Crystal  System  Theory  Remark  Result
a-SiO_x with x = 1.5 (simulation cell: Si₄₄O₆₆)  one N2 molecule  r²SCAN on r²SCAN+rVV10 geometries  not checked against measurements; the glass is a bond-switching model; in some cells a lower site may be missing  binding energy at the deepest site in the host (free gas as zero, negative if bound, median across 5 cells) -0.06 eV
amorphous SiBCN with 8 at.% H (Si₂₈B₂₄N₅₄C₈H₁₀ model)  one NO molecule  r²SCAN on r²SCAN+rVV10 geometries  not checked against measurements; the glass is a bond-switching model; the search can miss sites where the gas takes an electron or reacts; for the intact gas, which may also react with the glass; in some cells counted from a lower form of the glass, or a structure isn't fully relaxed, or another electronic state may be lower  binding energy at the deepest site in the host (free gas as zero, negative if bound, median across 5 cells) -0.19 eV
amorphous ZrSiO4  one N2 molecule  rev-vdW-DF2 on r²SCAN+rVV10 geometries  not checked against measurements; a learned potential made the glass  binding energy at the deepest site in the host (free gas as zero, negative if bound, median across 5 cells) 0.30 eV
amorphous Al2O3  one triplet O2 molecule  r²SCAN+rVV10  not checked against measurements; a learned potential made the glass; the search can miss sites where the gas takes an electron or reacts  binding energy at the deepest site in the host (free gas as zero, negative if bound, median across 5 cells) 0.43 eV; E_sol + ΔZPE (lowest-energy site, free-gas reference, negative if bound, median of 5 cells) 0.48 eV